| Formula | Space group | Case | Functional | Remark | Result |
|---|---|---|---|---|---|
| Rh2LiGe | Fm-3m, No. 225 | - | WC | - | electronic DOS in a window of about ±0.2 eV centered on the Fermi energy 0.260 states/eV per atom; avg. Fermi velocity vF 8.340 10⁵ m/s |
| NiLaY2 | P4mm, No. 99 | - | PET-OMat-S (machine-learned potential) | - | C44 15.14 GPa; νH 0.340; polycrystalline longitudinal sound velocity 3.345 km s⁻¹; polycrystalline transverse sound velocity 1.646 km s⁻¹; Debye temperature from elastic constants 182.5 K |
| GaMn2AgTe4 | I-42m, No. 121 | fixed AgZn2GaTe4 cell | HSE06 | - | calculated energy gap 1.01 eV |
| LiBa2AgBr6 | R3 | - | MACE-MPA-0 (machine-learned potential) | - | Hill shear modulus 3.97 GPa; Young's modulus E in the Hill approximation 10.81 GPa; C11 23.43 GPa; C12 16.32 GPa; C13 8.47 GPa; C33 13.63 GPa |
| BiInCdMg | Pmmm, No. 47 | - | r2SCAN+SOC | - | electronic DOS in a window of about ±0.2 eV centered on the Fermi energy 0.370 states/eV per atom; avg. Fermi velocity vF 9.457 10⁵ m/s |
| CuRh2Si | P4/mmm, No. 123 | - | PBEsol | - | incompressibility 228 GPa |
| Cu2Sn3Al | Fmm2, No. 42 | uniaxial strain ε = -3.6% along [010] | MACE-MPA-0 (machine-learned potential) | - | lowest optical-branch frequency at the BZ center (negative for an imaginary mode) 56.53 cm⁻¹ |
| NiRuW2 | Pmm2, No. 25 | +2% [001] uniaxial strain, lateral dimensions fixed | PBEsol | without LO-TO splitting | ω_max(Γ) 233 cm⁻¹ |
| Sn3SeS5 | P3m1 | +0.75% biaxial strain in the (0001) plane | RS-DDH+SOC | - | calculated energy gap 1.58 eV |
| Zn5Au | P-62m, No. 189 | (0001) in-plane biaxial strain of -1.5%, no out-of-plane cell relaxation | r2SCAN | - | lowest optical-branch frequency at the BZ center (negative for an imaginary mode) 89.13 cm⁻¹ |
| Ba4AgZn | P4/mmm | - | r2SCAN+SOC | - | calculated energy gap 0.00 eV |
| Cu3SrSi2 | P6/mmm, No. 191 | - | revTPSS | - | average volume per atom 15.7 A^3/atom |